optB88-vdW//r2SCAN+rVV10 gives the reaction SiH3(NSi2H6) → SiH2(NSi2H6)* + H* at a full inhibitor layer of aniline (bound by aniline → C6H6N* + ½ H2; 2.7 per nm²), less one molecule per cell, on W(110) (clean surface) (in-plane cell area 1.48 nm²) (remark: not checked against measurements) an adsorbed-product state energy with respect to the isolated reactants of -3.73 eV.

rev-vdW-DF2//r2SCAN+rVV10 predicts that the reaction [C4H9O3P]* + Ru(tmm)(CO)3 → [C4H9O3P]Ru(tmm)(CO)2* + CO (Ru(tmm)(CO)3 = tricarbonyl(trimethylenemethane)ruthenium) at a full inhibitor layer of butylphosphonic acid (bound by BuPO3H2 → PC4H10O3* + H*; 2.8 per nm²), less one molecule per cell, on wurtzite-type CoO(0001) surface with a bridging OH coverage of 5.7 nm⁻² (model of the native oxide of Co) (in-plane cell area 1.40 nm²) (remark: not checked against measurements; this method nearly closes the oxide's gap) has an adsorbed-product state energy with respect to the isolated reactants of 0.68 eV and a ΔE, separated reactants → separated products of 0.77 eV.

r2SCAN+rVV10 predicts that the reaction [C7H8N]* + MoCl5 → Cl* + [C7H8N]MoCl4* at a full inhibitor layer of p-toluidine (bound by toluidine → C7H8N* + ½ H2; 5.6 per nm²), less one molecule per cell, on TiN(100) (clean surface) (in-plane cell area 1.78 nm²) (remark: not checked against measurements; in the adsorbed product the ligand only bridges to the surface) has an adsorbed-product state energy with respect to the isolated reactants of -1.04 eV.

r2SCAN+rVV10 predicts that the reaction C8H20NSi* → CH2* + C7H18NSi* at a full inhibitor layer of butyl(dimethylamino)dimethylsilane (bound by SiMe2(nBu)(NMe2) → SiC8H20N* + ½ H2; 1.9 per nm²) on Ru(0001) (clean surface) (in-plane cell area 1.57 nm²) (remark: this method missed its lab check on layers' densities and losses; the products may lie far above their lowest places) has an energy change of reaction, with the products still adsorbed of -0.33 eV.